## CaBe2Ge2-type LaNi2As2
r²SCAN results
incompressibility: 124 GPa